DFT results

## TaCp(CO)2 adsorbed on Si-terminated TaSi2(10-12)
r2SCAN+rVV10//rev-vdW-DF2 results
remark: the same calculation in rev-vdW-DF2 missed its lab check; the surface itself rearranges
energy of formation from Ta(s), CH4(g), H2O(g) and H2(g): 7.93 eV

## single Cl-for-O substitution in a low-density model of amorphous InGaZnO4 at 4.75 g/cm³, original O coordination: 1 Ga at 1.88 Å, 1 Zn at 2.01 Å, 2 In at 2.26 and 2.45 Å, electron chemical potential at the CBM, referred to half a molecule each of Cl2 and O2
HSE06 (relaxed in HSE06) results
remark: a learned potential made the glass; not checked against measurements; one site in one model
E_f (q = +1): 1.96 eV
E_f (q = -1): 1.72 eV

## [Sn(C6H5O7)(H2O)]⁻ in aqueous solution, distorted seesaw, singlet, ligand bound by 1 alcohol O and 2 carboxyl O, protonated at carboxyl O; ligand, in any protonation state: citrate
B3LYP-D4/C-PCM with no outer waters results
highest vibrational wavenumber in the harmonic approximation: 3823 1/cm

## orthorhombic antipolar polymorph of HfO2 with Pbca symmetry, film constrained in plane to the (101) net of the polar phase, biaxially strained by -3%, in its own energetically favored orientation
PBEsol results
remark: not checked against measurements
smallest of the three pseudocubic lattice parameters: 4.867 angstrom
median of the three pseudocubic lattice parameters: 5.029 angstrom
largest of the three pseudocubic cell lengths: 5.212 angstrom

## ruthenium [No. 194], In_Ru at the (10-12) CTB
RPBE on r2SCAN geometries results
remark: not checked against measurements; the reference site may not be converged
E_seg at the tighter in-plane site of the fault, negative for binding: 0.097 eV
segregation energy at the lowest-energy site near the fault (negative = bound): -0.593 eV

## a-In–Ga–Zn–O with cation ratio In:Ga:Zn = 1:3:2, O atom (bonded to 2 Ga and 1 Zn; to 1 In, 2 Ga and 1 Zn without the defect; 2.58 Å from the defect) at an O vacancy holding one H (charge -1; as H on metal; the missing O was bonded to 2 In and 1 Ga; nearest metals Ga at 1.8 Å, In at 1.8 Å, In at 2.0 Å, Ga at 3.2 Å and Ga at 3.2 Å)
r2SCAN results
remark: not checked against measurements; a learned potential made the glass; it may ionize in a larger cell; metals trap two of the electrons, and in HSE06 such forms are almost never as stable as charge +1; without the cell's charged background, about 0.2 eV higher per unit of positive charge; with the core hole its sign may differ
O 1s XPS binding energy shift (initial-state approximation) referenced to the mean of all O sites in the defect-free film: -0.01 eV
O 1s BE shift (initial state only, same atom, defective minus pristine): -0.19 eV

## gaseous SiCl3(NHMe)⁻, doublet, anion of: trichloro(methylamino)silane
ωB97X-D3(BJ) results
maximum Hirshfeld spin population on a single Cl atom: 0.18
Hirshfeld spin population on the methylamido ligand: 0.04

## Si(111), with one CH3 on each top Si atom, surface Si atom (bonded to 3 Si, and to O of the adsorbate; 2.7 Å below the adsorbate-free surface's top heavy atom) beside reacted H2O2 (split into H2O (with no bond to the surface) and O (on Si)), coverage 0.87 per nm²
r2SCAN+rVV10 results
remark: other products may be lower
min. Si-Si bond distance: 2.32 angstrom
upper end of the Si–Si bond-length range: 2.36 angstrom
Si–O bond length to the adsorbate: 1.65 angstrom

## gas-phase dissociative electron attachment e⁻ + WO2Et2 → WO2Et + C2H5⁻
r2SCAN-D4//ωB97X-D3(BJ) results
remark: not checked against measurements
thermochemical threshold Eth(0 K): 3.47 eV

## clean W(110) surface, reaction Mo(CO)6 → Mo(CO)5* + CO* at a full inhibitor layer of iodoethane (bound by EtI → C2H4* + I* + ½ H2; 2.7 per nm²), less one molecule per cell,, 1.48 nm² periodic slab model
rev-vdW-DF2//r2SCAN+rVV10 results
remark: not checked against measurements; other bonds change too; the inhibitors move aside, over an unknown barrier; the reference layer relaxed to a lower form
energy of the adsorbed products relative to the separated reactants: -3.61 eV

## a-SiO2 (4.1 OH/nm²), reaction [C4H9O3P]H* + MoO2Cl2 → [C4H9O3P]MoO2Cl* + HCl at a full inhibitor layer of butylphosphonic acid (bound by BuPO3H2 + OH* → PC4H10O3* + H2O; 3.4 per nm²), less one molecule per cell,, 1.45 nm² supercell, gas pressure 10 Pa
transition-state theory on rev-vdW-DF2//r2SCAN+rVV10 results
remark: not checked against measurements; one patch of a glass that a learned potential made; the slab has a lower form; with estimated vibrations
log10 of the probability of reaction per gas-surface collision at 400 °C: -1.5

## wurtzite zinc oxide, H_{i}–Na_{Zn} center, Cs-symmetric defect, net charge 0
RPBE at r2SCAN's lattice results
hydrogen–oxygen bond distance in the defect center: 0.979 angstrom
d(H···O) from the defect H to the closest acceptor it faces: 2.144 angstrom